Simulation summary

Formula & System & Method & Remark & Hirshfeld moment of Ir [μB] & Net spin moment [μB] \\
\hline
one Ir atom on substrate-free graphene with a hexagonal six-atom vacancy whose 6 undercoordinated edge atoms are exchanged for N & where the adatom comes to rest & r2SCAN+rVV10 & the spin state depends on the k-mesh & 0.00 & 0 \\